Computed values

gaseous Zr(OMe)4(NCMe)⁺, doublet, cation of: (acetonitrile)tetramethoxozirconium by ωB97X-D3(BJ) => shortest Zr-O distance (center to ligand) 1.899 Å, longest Zr-O distance (center to ligand) 2.298 Å, Zr-N distance 2.318 Å, smallest N-Zr-O angle 93 degrees, largest N-Zr-O angle 176 degrees, smallest O-Zr-O angle 83 degrees